DFT results

monoclinic Pt2AgSe4 [P2/m, monoclinic] | r²SCAN | energy above hull 21 meV/atom | cohesive energy 3.85 eV/atom | density 8.64 g/cm³ | formation energy with spin-orbit coupling -0.362 eV/atom
Cs2BeSiS4 [Fddd] | r2SCAN+rVV10 | energy above hull 8 meV/atom | cohesive energy 4.16 eV/atom | density 3.21 g/cm³
monoclinic CsH2 [C2/m, monoclinic] | r²SCAN | energy above hull 16 meV/atom | cohesive energy 1.94 eV/atom | density 2.89 g/cm³
C6H16Cl2N2O3 [P21] | r2SCAN+rVV10 | energy above hull 122 meV/atom | cohesive energy 4.12 eV/atom | density 1.39 g/cm³